{"formula": "CNH(ads) → CN(ads) + H(ads) on RuAl(110) with mixed Al/Ru termination", "xc": "optB88-vdW//rev-vdW-DF2", "remark": "the same calculation in rev-vdW-DF2 missed its lab check", "activation barrier relative to the adsorbed reactant [eV]": 0.61}
{"formula": "reaction Rh(CH2CHCHCH2)(Cp)* → Rh(CH2CHCHCH2)* + (Cp)* on Rh(211) precovered with 7.9 O per nm²", "case": "1.78 nm² cell", "xc": "RPBE//rev-vdW-DF2", "remark": "the layer rearranges into a higher form than its reference, and a lower one may exist; the saddle is mainly another motion than the bond's breaking; the reactant is unbound in this method, so this means little", "activation barrier relative to the adsorbed reactant [eV]": 0.38}
{"formula": "reaction HI* → H* + I* on Al/Cu-terminated θ-CuAl2(101)", "xc": "optB88-vdW//rev-vdW-DF2", "remark": "the same calculation in rev-vdW-DF2 missed its lab check; the saddle is mainly another motion than the bond's breaking", "activation barrier relative to the adsorbed reactant [eV]": 0.06, "transition-state level on the energy profile, with the gas-phase reactant as zero [eV]": -0.27}
{"formula": "cyclo[CCCHCHCH]* → CHCHCHCC* on the Al-terminated (10-11) slab of Ni2Al3", "xc": "optB88-vdW//rev-vdW-DF2", "remark": "the same calculation in rev-vdW-DF2 missed its lab check", "activation barrier relative to the adsorbed reactant [eV]": 1.98}